First-principles data

GdRhIn in P-62m, hexagonal, (11-21) face / RPBE / adsorption energy of H by RPBE: -0.32 eV / adsorption energy of CH3 by RPBE: 0.72 eV / adsorption energy of H less that of CH3 by RPBE: -1.05 eV
Mo15Se19 in R-3c, (10-14) surface / RPBE / adsorption energy of H by RPBE: 0.39 eV / adsorption energy of OH by RPBE: 0.25 eV / adsorption energy of H less that of OH by RPBE: 0.14 eV
spinel MnCr2O4, (100) face / RPBE / adsorption energy of H by RPBE: 0.42 eV
PrFe4B4 in P4_2/n, tetragonal, (110) face / RPBE / adsorption energy of H by RPBE: -0.67 eV
YFe4Al8 in I4/mmm, (100) surface / RPBE / adsorption energy of H by RPBE: -0.53 eV / adsorption energy of OH by RPBE: -1.04 eV / adsorption energy of H less that of OH by RPBE: 0.51 eV
YNi4P2 in P4_2/mnm, tetragonal / RPBE / adsorption energy of H by RPBE: -0.57 eV / adsorption energy of CH3 by RPBE: 0.67 eV / adsorption energy of H less that of CH3 by RPBE: -1.24 eV
fcc Hf, (100) face / RPBE / adsorption energy of H by RPBE: -0.60 eV / adsorption energy of S by RPBE: -3.49 eV / adsorption energy of H less that of S by RPBE: 2.88 eV
FeNi8 in I4/mmm, tetragonal, (301) face / RPBE / adsorption energy of H by RPBE: -0.404 eV / adsorption energy of CO by RPBE: -1.49 eV / adsorption energy of H less that of CO by RPBE: 1.09 eV
UIrSn in P-62m, hexagonal, (11-21) face / RPBE / adsorption energy of H by RPBE: -0.58 eV / adsorption energy of CO by RPBE: -1.68 eV / adsorption energy of H less that of CO by RPBE: 1.10 eV
hexagonal Pd2Ge, (11-21) face / RPBE / adsorption energy of H by RPBE: -0.28 eV / adsorption energy of OH by RPBE: 0.31 eV / adsorption energy of H less that of OH by RPBE: -0.59 eV
TaNi3Pt4 in I4/mmm, tetragonal, (114) face / RPBE / adsorption energy of H by RPBE: -0.36 eV / adsorption energy of S by RPBE: -1.70 eV / adsorption energy of H less that of S by RPBE: 1.35 eV
SrPd2Zn3 in P6/mmm, hexagonal / RPBE (remark: −0.35 eV on another face) / adsorption energy of H by RPBE: -0.15 eV
HfCu2P2 in P-3m1, trigonal, (10-11) face / RPBE / adsorption energy of H by RPBE: 0.55 eV / adsorption energy of Cl by RPBE: -1.07 eV / adsorption energy of H less that of Cl by RPBE: 1.62 eV
Cu2HgSiTe3Se in Cm, monoclinic, (010) face / RPBE (remark: relaxed again to a volume 9% larger than its try's) / adsorption energy of H by RPBE: 0.62 eV
ZrAl8C7 in R-3m, rhombohedral, (0001) face / RPBE / adsorption energy of H by RPBE: -0.19 eV
NaAlTe2 in I4/mcm, tetragonal, (100) face / RPBE / adsorption energy of H by RPBE: 1.33 eV